crystal, symmetry, system, functional, remark, result, measured
KAuS5, Ibam, +3.6% shear strain between [010] and [001], DFT-PBEsol, doubtful: the differences between the cells may be largely numerical noise or rounding, CBM effective mass 0.85 m_0, -
trigonal Mg3S2Se, P-3m1, -1% biaxial strain in the (11-20) plane, HSE06@PBE, -, computed VBM–CBM gap 3.00 eV, -
rutile GeO2, -, at 3 GPa, HSE06@PBE, -, computed minimum direct band gap 3.589 eV, "GeO2 (rutile, P42/mnm) at ambient pressure: band gap = 4.68 eV"
orthorhombic ordered Si0.5Ge0.5, Pmma, +2.4% uniaxial strain along [001], DFT-PBE, -, lattice parameter along the a axis 3.934 Å; b-axis lattice constant 3.939 Å; unit-cell parameter c 5.731 Å; mass per unit volume 3.766 g/cm^3; mean NN distance 2.414 Å; shortest Ge nearest-neighbour distance 2.434 Å, -
orthorhombic TiZr2SiO8, Cmmm, -1% uniaxial strain along [100], DFT-r2SCAN, -, computed VBM–CBM gap 2.08 eV, -
trigonal ordered W0.5Mo0.5N, P3m1, "+3% biaxial strain in the (10-10) plane, other dimensions held", DFT-r2SCAN, "doubtful: the k-mesh, or the interpolation on it, may be too coarse", Fermi-surface average of v_F 3.380 10⁵ m/s, -
monoclinic Pb2Sr2As3Cl3, Cm, -, DFT-PBE, -, avg. 1NN shell distance (Pb site) 3.163 Å, -
trigonal YLa3O6, P3m1, -2% uniaxial strain along [1-100], revPBE, doubtful, directional harmonic mean hole mass ⟨1/m_h*⟩⁻¹ 2.140 m_0, -
hexagonal Li6NAs, P-6m2, -, WC, doubtful: the gap is so narrow that the bands may be inverted, directional harmonic mean hole mass ⟨1/m_h*⟩⁻¹ 0.429 m_0, -
trigonal Sc2LaN3, P-3m1, -, DFT-PBE, -, wavenumber of the lowest-lying optical phonon at the Brillouin zone centre (negative if imaginary) 71.66 1/cm, -
monoclinic ordered Sn0.5Ge1.5SiN4, Pm, -, MACE-MPA-0 (machine-learned potential), -, wavenumber of the lowest-lying optical phonon at the Brillouin zone centre (negative if imaginary) 82.57 1/cm, -
hexagonal Pt5La, P6/mmm, -1.6% uniaxial strain along [1-100], PET-OMAD-S (machine-learned potential), -, E_strain 2.523 meV atom⁻¹; tension-positive uniaxial stress -2.860 GPa, -
cubic ordered NaTa0.5Nb0.5O3, Fm-3m, -, DFT-PBEsol, without LO-TO splitting, highest phonon wavenumber at q = 0 (without LO–TO splitting) 954 1/cm, -
orthorhombic ordered Ba0.5Sr0.5Zr0.5Ti0.5O3, Pmm2, +1.5% biaxial strain in the (001) plane, DFT-r2SCAN, -, lattice parameter along the a axis 4.140 Å; b-axis lattice constant 16.35 Å; unit-cell parameter c 4.103 Å; mass per unit volume 5.503 g/cm^3; mean NN distance 2.125 Å; d_max from O to its first coordination shell 2.181 Å, -
TiWO5, I4mm, at 12 GPa, vdW-DF-cx, -, computed VBM–CBM gap 0.88 eV, -
rhombohedral CaCN2, R-3m, "+2.4% uniaxial strain along [11-20], other dimensions held", DFT-PBE, -, directional harmonic mean hole mass ⟨1/m_h*⟩⁻¹ 0.895 m_0; E_strain 2.234 meV atom⁻¹; tension-positive uniaxial stress 2.194 GPa, -